| crystal | symmetry | theory | result |
|---|---|---|---|
| barium lead hafnium oxide (BaPbHf<sub>2</sub>O<sub>6</sub>) | Pmm2 | MACE-MPA-0+D3(BJ) (machine-learned potential) | mean atomic volume 15 Å3/atom |
| indium scandium nitride (InSc<sub>2</sub>N<sub>3</sub>) | I4/mmm | r2SCAN | second-order elastic constant C<sub>33</sub> 340.0 GPa; second-order elastic constant C<sub>44</sub> 149.1 GPa; Poisson's ratio (Hill) 0.224; longitudinal wave velocity of the polycrystalline aggregate 8.181 km s⁻¹; transverse sound velocity v<sub>t</sub> of the polycrystalline aggregate 4.877 km s⁻¹; elastic Debye temperature θ<sub>D</sub> 703.8 K |